Simulation summary

[PW6B95-D3(BJ)//ωB97X-D3(BJ)] CuI···SiH2ClI product complex formed by gas-phase ligand exchange between CuCl and SiH2I2, singlet spin state (remark: not checked against measurements): enthalpy relative to the separated reactants at 298 K = -145.5 kJ/mol
[ωB97M-V//ωB97X-D3(BJ)] pre-reactive complex for gas-phase ligand exchange between InF3 and SiH3N(CH3)2 to give In(N(CH3)2)F2 and SiH3F, singlet spin state (remark: not checked against measurements): enthalpy relative to the separated reactants at 298 K = -140.2 kJ/mol
[PBE0-D3(BJ)//ωB97X-D3(BJ)] reactant complex of the gas-phase protolysis Rh(C2H4)2Cp + HCOOH → Rh(C2H4)2(HCOO) + CpH, singlet spin state (remark: not checked against measurements): enthalpy relative to the separated reactants at 298 K = -36.5 kJ/mol
[PW6B95-D3(BJ)//ωB97X-D3(BJ)] reactant-complex minimum on the gas-phase potential energy surface for the oxidative addition CuI + HCl → CuHClI, singlet spin state (remark: not checked against measurements): enthalpy relative to the separated reactants at 298 K = -65.3 kJ/mol
[PW6B95-D3(BJ)//ωB97X-D3(BJ)] reactant complex (RC) for the ligand-exchange reaction PtCl2(CO)2 + SiH2I2 → PtClI(CO)2 + SiH2ClI in the gas phase, singlet spin state (remark: not checked against measurements): enthalpy relative to the separated reactants at 298 K = -27.5 kJ/mol
[PW6B95-D3(BJ)//ωB97X-D3(BJ)] reactant complex of the gas-phase reaction Hf(N(CH3)2)4 + cyclo[NHSiH2NHSiH2] → Hf(NHSiH2NHSiH2N(CH3)2)(N(CH3)2)3, singlet; second reactant: a molecular model of a silazane ring of two Si; surface modeled: silicon nitride (remark: not checked against measurements; a structure keeps a stray imaginary mode): enthalpy relative to the separated reactants at 298 K = -71.7 kJ/mol
[PW6B95-D3(BJ)//ωB97X-D3(BJ)] the reactant complex of the gas-phase addition WOF4 + NH3 → W(NH2)(OH)F4, singlet (remark: not checked against measurements): enthalpy relative to the separated reactants at 298 K = -66.5 kJ/mol
[PBE0-D3(BJ)//ωB97X-D3(BJ)] reactant complex of the gas-phase reaction HfCp2Cl2 + SiF(OH)(OSiH3)2 → Hf(OSiF(OSiH3)2)Cp2Cl + HCl, singlet; second reactant: a molecular model of a silanol beside a fluoride; surface modeled: silica (remark: not checked against measurements): enthalpy relative to the separated reactants at 298 K = -43.4 kJ/mol
[ωB97M-V//ωB97X-D3(BJ)] the reactant complex of the gas-phase oxidative addition W(CO)5 + HI → WHI(CO)5, singlet (remark: not checked against measurements): enthalpy relative to the separated reactants at 298 K = -79.8 kJ/mol
[ωB97M-V//ωB97X-D3(BJ)] intermediate formed when NbCl5 undergoes gas-phase ligand exchange with AlH(CH3)2 to yield NbHCl4 and Al(CH3)2Cl, singlet state, after bond formation but before bond cleavage (remark: not checked against measurements): enthalpy relative to the separated reactants at 298 K = -138.9 kJ/mol
[r2SCAN-D4//ωB97X-D3(BJ)] intermediate formed when ScCl3 undergoes gas-phase ligand exchange with Al(C2H5)3 to yield Sc(C2H5)Cl2 and Al(C2H5)2Cl, singlet state, after bond formation but before bond cleavage (remark: not checked against measurements): enthalpy relative to the separated reactants at 298 K = -156.0 kJ/mol
[PBE0-D3(BJ)//ωB97X-D3(BJ)] intermediate of the gas-phase ligand exchange Pt(CH3)3Cp + AlH3 → PtH(CH3)2Cp + AlH2(CH3), singlet state, after bond formation but before bond cleavage (remark: not checked against measurements): enthalpy relative to the separated reactants at 298 K = -37.4 kJ/mol
[r2SCAN-D4//ωB97X-D3(BJ)] reactant complex of the gas-phase ligand exchange Al(CH3CH(CH3)O)(CH3)2 + SiH2Cl2 → Al(CH3)2Cl + SiH2ClOCH(CH3)2, singlet spin state (remark: not checked against measurements): enthalpy relative to the separated reactants at 298 K = -52.1 kJ/mol
[PBE0-D3(BJ)//ωB97X-D3(BJ)] AlH(CH3)2···CH3SiH2SiH3 product complex formed by gas-phase ligand exchange between Al(CH3)3 and Si2H6, singlet spin state (remark: not checked against measurements): enthalpy relative to the separated reactants at 298 K = -28.1 kJ/mol
[PBE0-D3(BJ)//ωB97X-D3(BJ)] reactant complex of the gas-phase reaction HfCp2Cl2 + HOSiH2OSiH2OH → Hf(OSiH2OSiH2OH)Cp2Cl + HCl, singlet; second reactant: a molecular model of a pair of neighbouring silanols; surface modeled: silica (remark: not checked against measurements): enthalpy relative to the separated reactants at 298 K = -49.2 kJ/mol
[r2SCAN-D4//ωB97X-D3(BJ)] the product complex of the gas-phase reaction Hf(CH3O)(MeCp)2(CH3) + Si(NH2)4 → Hf(NHSi(NH2)3)(MeCp)2(CH3) + CH3OH, singlet; second reactant: a molecular model of an amino group; surface modeled: silicon nitride (remark: not checked against measurements): enthalpy relative to the separated reactants at 298 K = 26.4 kJ/mol
[r2SCAN-D4//ωB97X-D3(BJ)] intermediate local minimum on the gas-phase silylation path from RhCl(CO)2 + SiHCl3 to Rh(SiCl3)(CO)2 + HCl, singlet, whose only reacting bonds are the old Rh-Cl and the new Rh-Si, off the path (remark: not checked against measurements): enthalpy relative to the separated reactants at 298 K = -76.7 kJ/mol
[ωB97M-V//ωB97X-D3(BJ)] the product complex of the gas-phase reaction CH3CH2SH + Si(O)(OSiH3)3 → CH2CH2SH + Si(OH)(OSiH3)3, doublet; second reactant: a molecular model of a non-bridging oxygen, which is an Si-O radical; surface modeled: silica (remark: not checked against measurements): enthalpy relative to the separated reactants at 298 K = -114.4 kJ/mol
[r2SCAN-D4//ωB97X-D3(BJ) (ωB97X-V for some structures)] intermediate formed when MoOF4 undergoes gas-phase ligand exchange with AlH3 to yield MoH(O)F3 and AlH2F, singlet state, after bond formation but before bond cleavage (remark: not checked against measurements): enthalpy relative to the separated reactants at 298 K = -130.7 kJ/mol
[ωB97M-V//ωB97X-D3(BJ)] the reactant complex of the gas-phase ligand exchange Pt(CH3)3Cp + AlH3 → PtH(CH3)2Cp + AlH2(CH3), singlet (remark: not checked against measurements): enthalpy relative to the separated reactants at 298 K = -65.6 kJ/mol
[r2SCAN-D4//ωB97X-D3(BJ)] an intermediate of the gas-phase ligand exchange SiBr4 + AlH3 → SiHBr3 + AlH2Br, singlet, with both the old and the new bonds (remark: not checked against measurements): enthalpy relative to the separated reactants at 298 K = -8.9 kJ/mol
[PW6B95-D3(BJ)//ωB97X-D3(BJ)] an intermediate of the gas-phase insertion AlF3 + SiH2 → Al(SiH2F)F2, singlet, with both the old and the new bonds (remark: not checked against measurements): enthalpy relative to the separated reactants at 298 K = -143.0 kJ/mol
[ωB97M-V//ωB97X-D3(BJ)] reactant complex of the gas-phase protolysis Ir(MeCp)(cod) + HCl → Ir(cod)Cl + MeCpH, singlet; MeCpH: 1-methylcyclopentadiene, cod: 1,5-cyclooctadiene (remark: not checked against measurements): enthalpy relative to the separated reactants at 298 K = -31.7 kJ/mol
[r2SCAN-D4//ωB97X-D3(BJ)] reactant complex of the gas-phase reaction Si(CH3)3(N(CH3)2) + Si(OH)2(OSiH3)2 → Si(CH3)3(OSi(OH)(OSiH3)2) + HN(CH3)2, singlet; second reactant: a molecular model of a geminal silanol; surface modeled: silica (remark: not checked against measurements): enthalpy relative to the separated reactants at 298 K = -51.9 kJ/mol
[PW6B95-D3(BJ)//ωB97X-D3(BJ)] reactant complex (RC) for NbF5 + CH3CH(CH3)OH → Nb(CH3CH(CH3)O)F4 + HF (protolysis, gas phase), singlet spin state (remark: not checked against measurements): enthalpy relative to the separated reactants at 298 K = -96.5 kJ/mol
[ωB97M-V//ωB97X-D3(BJ)] the product complex of the gas-phase silylation NiCp2 + SiH4 → Ni(SiH3)Cp + CpH, triplet (remark: not checked against measurements): enthalpy relative to the separated reactants at 298 K = 106.3 kJ/mol
[PW6B95-D3(BJ)//ωB97X-D3(BJ)] reactant-complex minimum on the gas-phase potential energy surface for the oxidative addition CuI + SiH2Cl2 → CuH(SiHCl2)I, singlet spin state (remark: not checked against measurements): enthalpy relative to the separated reactants at 298 K = -73.2 kJ/mol
[ωB97M-V//ωB97X-D3(BJ)] reactant complex (RC) for the ligand-exchange reaction Pt(CH2CHCH2)2 + AlCl3 → Pt(CH2CHCH2)Cl + Al(CH2CHCH2)Cl2 in the gas phase, singlet spin state (remark: not checked against measurements): enthalpy relative to the separated reactants at 298 K = -95.6 kJ/mol
[ωB97M-V//ωB97X-D3(BJ)] the reactant complex of the gas-phase ligand exchange Co(acac)2 + BH3 → CoH(acac) + BH2OC(CH3)(CHC(CH3)(O)), quartet; acac: acetylacetonate (remark: not checked against measurements): enthalpy relative to the separated reactants at 298 K = -88.7 kJ/mol
[PW6B95-D3(BJ)//ωB97X-D3(BJ)] product complex for the gas-phase abstraction reaction RhF6 + SiH3 → RhF5 + SiH3F, triplet state (remark: not checked against measurements): enthalpy relative to the separated reactants at 298 K = -531.5 kJ/mol
[r2SCAN-D4//ωB97X-D3(BJ)] the product complex of the gas-phase reaction MoO2Br2 + Si(OCH3)(OSiH3)3 → MoO2(OSi(OSiH3)3)Br + CH3Br, singlet; second reactant: a molecular model of a methoxy group; surface modeled: silica (remark: not checked against measurements): enthalpy relative to the separated reactants at 298 K = -50.5 kJ/mol
[ωB97M-V//ωB97X-D3(BJ)] gas-phase association complex of HN(CH3)2 and cyclo-(OSiH2OSiH2) preceding formation of CH3N(CH3)SiH2OSiH2OH, singlet; second reactant: a molecular model of a siloxane ring of two Si; surface modeled: silica (remark: not checked against measurements): enthalpy relative to the separated reactants at 298 K = -66.0 kJ/mol